According to PET-MAD-S 1.6 (machine-learned potential), NbW₃ (space group Fm3̄m, cubic) has a volume of 16.4 Å³ per atom.
At the GGA-PBEsol level, the (100) surface of HfZr2Ti3N6 (space group C2/m) (9.3 Å film) shows a surface energy of 2.74 J/m².
At the GGA-PBE level, a (112̄0)-oriented surface of GaInTe₂ (space group R3̄m, rhombohedral) (8.3 Å thick film) shows a work function of 4.53 eV.
According to r²SCAN, CHf₃NZr (space group Amm2, orthorhombic) has a calculated band gap of 0.00 eV.
According to GGA-PBEsol, B at a substitutional site in a sheet of C (dopant: B, 3.12%) (remark: doubtful) has a work function of 5.03 eV.
At the PET-OMat-S (machine-learned potential) level, a (001)-oriented surface of low cristobalite (O₂Si) (5.3 Å thick film) shows a surface energy of 1.92 J/m². In the lab, O2Si (phase not stated) shows a mean surface energy of 0.287 J/m².
According to GGA-PBEsol, the (100) surface of Sr2Ca2SiGe (space group Pmn21) (9.8 Å film) has an ionization potential of 2.90 eV.
According to MACE-MPA-0 (machine-learned potential), LiMg₇ (space group P6̄m2, hexagonal) has a volume of 22.4 Å³ per atom.
According to r²SCAN, a (112̄0)-oriented surface of Ge₃Si₂Sn (space group P3m1, trigonal) (4.1 Å thick hydrogen-passivated film) has an electron affinity of 2.96 eV.
At the DFT-LDA level, Cl substituting for Se in Mo2S3Se (space group P-3m1) (1 in 6) (remark: doubtful) shows a net spin moment of the cell of 0.001 μB and a largest spin moment on one atom of 0.000 μB.
According to PET-OMat-S (machine-learned potential), Al₂As₃Ga₃Sb₂ (space group R3m, rhombohedral) has a bulk modulus of 54 GPa.
According to RPBE, a sheet of Mo3Se2S4 has an ionization potential of 5.57 eV.